DFT results

compound; space group; case; theory; remark; result
β-Si3N4(0001) with 6.0 NH2 and 6.0 NH per nm²; -; "band of the rock of NH2 bonded to Si (the lower in wavenumber of 2 such; 2 modes per cell) at the reacting site after the step Ru(dmbd)(CO)3 → Ru(dmbd)(CO)2* + CO (dmbd = 2,3-dimethylbutadiene), 1.5 nm² cell"; rev-vdW-DF2; "such values missed their lab check in r2SCAN+rVV10; the product may have lower forms"; harmonic wavenumber (intensity-weighted mean) 838 cm-1
zinc-blende silicon carbide; -; (C_Si + N_C) complex, 3C polytype, charge +1, C3v symmetry, local vibrational mode: the only one, 2-fold degenerate; PBEsol at r²SCAN's lattice; may lie within the host's longitudinal optical band; harmonic wavenumber 1011 cm-1
Q³ α-cristobalite SiO2(101) surface (4.9 SiOH nm⁻²); -; "band of the Hf-O stretch of OH bonded to Hf (mixed with the bend of OH bonded to Hf; the 2nd highest in wavenumber of 3 such; one mode per cell) at the reacting site before the step Hf-O-H* + SiH(NMe2)3 → Hf-O-SiH(NMe2)2* + HNMe2 (earlier: HfCl4 binds at O-H and loses Cl as HCl, then H2O replaces the grafted group's Cl with OH, releasing HCl (three times)), 1.6 nm² cell"; DFT-PBEsol; "such values missed their lab check in r2SCAN+rVV10; less sure, as it couples to atoms that were held"; harmonic wavenumber 617 cm-1
clean Si(001)-2×1; -; "band of the bend of SiH bonded to B, C and two Si (the lower in wavenumber of 2 such; one mode per cell) at the reacting site after the step BH3(g) → BH2* + H* (at the two atoms of one dimer (bare Si and bare C)), 2.4 nm² cell"; rev-vdW-DF2; the product may have lower forms; harmonic wavenumber 609 cm-1
α-quartz germanium dioxide; P3_121; (Si_Ge + Y_Ge) complex, charge -1, C1 symmetry, local vibrational mode: the 2nd highest of 7, in a phonon gap; HSE06 at r²SCAN's lattice; "its lab check passed, but had no case like this; the structure may be metastable in r2SCAN"; harmonic wavenumber 696 cm-1
clean Mo(110); -; "band of the umbrella of CH3 bonded to N (mixed with the antisymmetric deformation of CH3 bonded to Mo and Si; 2 modes per cell) at the reacting site after the step SiMe3(NMe2) → SiMe3* + NMe2*, 1.1 nm² cell"; r²SCAN+rVV10; "such values missed their lab check in r2SCAN+rVV10; the product may have lower forms"; harmonic wavenumber (intensity-weighted mean) 1438 cm-1
clean Rh(111); -; band of the antisymmetric Co-C stretch of CH bonded to two C and Co (2 modes per cell) at the reacting site after the step CoCp(CO)2 → Co(C5H5)(CO)* + CO*, 1.0 nm² cell; r²SCAN+rVV10; "such values missed their lab check in r2SCAN+rVV10; the product may have lower forms"; "harmonic wavenumber (intensity-weighted mean) 364 cm-1; harmonic wavenumber with D in place of H 346 cm-1"
HfZrO4; Pc; La on Hf's site next to interstitial H, polar orthorhombic phase, Hf and Zr in alternate (001) planes, charge -2, C1 symmetry, local vibrational mode: the highest of 3; RPBE at r²SCAN's lattice; -; harmonic wavenumber 1461 cm-1
zinc-blende Si0.5Ge0.5; F-43m; (P_Ge + O_i) complex, an ordered alloy, charge -1, C2v symmetry, local vibrational mode: the highest of 8, an asymmetric Si-O-Si stretch; RPBE at r²SCAN's lattice; -; harmonic wavenumber (64-site cell, one k-point) 666 cm-1
hafnium oxide (HfO2); Pca2_1; (O_i + O_i) complex, charge 0, at a 3-fold site of O, C1 symmetry, local vibrational mode: the 2nd highest of 2, mainly a stretch of O-O; RPBE at r²SCAN's lattice; its lab check passed, but had no case like this; harmonic wavenumber 880 cm-1
diamond-cubic germanium; -; (B_Ge + S_Ge) complex, at the measured lattice, charge +1, C3v symmetry, local vibrational mode: the highest of 2, 2-fold degenerate; DFT-r2SCAN; -; "harmonic wavenumber 612 cm-1; harmonic wavenumber (64-site cell, one k-point) 622 cm-1; harmonic wavenumber (¹⁰B in place of ¹¹B at the defect's B) 639 cm-1"
wurtzite aluminum nitride; -; (Si_Al + V_Al) complex, charge -2, C1 symmetry, local vibrational mode: the only one, mainly a stretch of N-Si; DFT-r2SCAN; -; "harmonic wavenumber 987 cm-1; harmonic wavenumber (³⁰Si in place of ²⁸Si at the defect's Si) 980 cm-1; harmonic wavenumber (¹⁵N in place of ¹⁴N at an N 1.68 Å from the defect's Si) 965 cm-1"
zircon-type hafnium silicate; -; (B_Si + V_O) complex, charge +1, Cs symmetry, local vibrational mode: the highest of 3; RPBE at r²SCAN's lattice; its lab check passed, but had no case like this; harmonic wavenumber 1241 cm-1
(111)-oriented diamond with hydrogen termination (one H per topmost C); -; "band of the torsion of CH3 bonded to N (mixed with the skeletal bend at Hf bonded to C and three N; Hf-N stretch of N bonded to two C and Hf; the lower in wavenumber of 2 such; one mode per cell) at the reacting site after the step C-H* + Hf(NMe2)4 → C-Hf(NMe2)3* + HNMe2, 0.9 nm² cell"; r²SCAN+rVV10; "the product may have lower forms; less sure, as it couples to atoms that were held"; harmonic wavenumber 301 cm-1
cubic Y2O3; Ia-3; N on O's site next to a vacancy of Y, charge +1, C1 symmetry, local vibrational mode: the highest of 3 found about its light atoms; DFT-r2SCAN; "its lab check passed, but had no case like this; the defect has a further local mode, which wasn't calculated"; "harmonic wavenumber 1061 cm-1; harmonic wavenumber (¹⁵N in place of ¹⁴N at the defect's N) 1041 cm-1"
zinc-blende GaP; F-43m; Si on Ga's site next to Te on P's site, charge 0, C3v symmetry, local vibrational mode: the 3rd highest of 3, mostly of atoms other than the defect's Si, in a phonon gap; RPBE at r²SCAN's lattice; its lab check passed, but had no case like this; harmonic wavenumber (64-site cell, one k-point) 297 cm-1
bare Ir(111); -; band of the symmetric Ru-C stretch of CH bonded to two C and Ru (one mode per cell) at the reacting site after the step Ru(EtCp)2 → C14H17Ru* + H* (Ru(EtCp)2 dissociates at a C-H bond of an ethyl's CH3), 1.0 nm² cell; DFT-PBEsol; "such values missed their lab check in r2SCAN+rVV10; the product may have lower forms"; harmonic wavenumber 362 cm-1
hydroxylated α-Al2O3(0001), with 15.3 bridging OH per nm²; -; band of the C-H stretch of CH bonded to two C (5 modes per cell) at the reacting site after the step O-H* + SiPh(OMe)3 → O-SiPh(OMe)2* + MeOH, 1.4 nm² cell; DFT-PBEsol; "such values missed their lab check in r2SCAN+rVV10; the product may have lower forms"; harmonic wavenumber (intensity-weighted mean) 3092 cm-1
clean Ru(0001); -; "band of the skeletal bend at C bonded to O and W (mixed with the skeletal bend at W bonded to five C and four Ru; the higher in wavenumber of 2 such; 5 modes per cell) at the reacting site before the step W(CO)5* → W(CO)4* + CO* (earlier: W(CO)6 dissociates at its bond to CO), 1.0 nm² cell"; rev-vdW-DF2; such values missed their lab check in r2SCAN+rVV10; harmonic wavenumber (intensity-weighted mean) 490 cm-1
wurtzite GaN; P63mc; In on Ga's site next to interstitial Be, charge +2, Cs symmetry, local vibrational mode: the 4th highest of 5, in a phonon gap; DFT-r2SCAN; its lab check passed, but had no case like this; harmonic wavenumber 476 cm-1
amorphous InGaZnO4 surface with 6.9 OH groups per nm²; -; band of the bend of OH bonded to two Zn (one mode per cell) at the reacting site before the step O-HfCl3* + H2O → O-HfCl2(OH)* + HCl (earlier: HfCl4 binds at O-H and loses Cl as HCl), 1.2 nm² cell; DFT-PBEsol; "such values missed their lab check in r2SCAN+rVV10; one small patch, and a learned potential made the glass; other bonds also changed, which the equation doesn't show"; harmonic wavenumber 777 cm-1
h-boron nitride; -; (Mg_B + H_i) complex, at the measured lattice, charge +1, C1 but nearly Cs symmetry, local vibrational mode: the only one, mainly a stretch of N-H; DFT-HSE06; -; harmonic wavenumber 3446 cm-1